Computed values

When an O atom (bonded to 2 In, 1 Ga and 1 Zn; 3.60 Å from the defect) at interstitial H (charge +1; as a hydroxyl; nearest metals Zn at 2.3 Å, Zn at 2.4 Å, In at 2.5 Å, Ga at 2.7 Å and Ga at 3.4 Å) in low-density amorphous InGaZnO4 (5.53 g/cm³) is calculated with DFT-r2SCAN (remark: such values missed their lab check; a learned potential made the glass; the sign means little, as η is near 1), the nuclear quadrupole coupling constant C_Q of ¹⁷O is 2.62 MHz and the electric-field-gradient (EFG) asymmetry η is 0.93.